First-principles data

According to DFT-HSE06, the N$_\text{O}$–Va$_\text{Zn}$ pair in ZnO (net spin 1 μB at charge 0 and 2 μB at charge -1, in a metastable form at charge 0) (remark: one charge is never the lowest (negative U); may be a broken-symmetry spin state) has a total mass-weighted distortion ΔQ (0/-1) of 2.55 amu^½ Å and a max. atomic displacement, 0/-1 of 0.15 Å.

According to PBEsol on r2SCAN geometries, the Ga$_\text{C}$ defect in Ti$_2$CN (I4$_1$/amd) (an ordered alloy) (remark: not checked against measurements) has a solution energy of Ga relative to bulk Ga and diamond of 4.72 eV.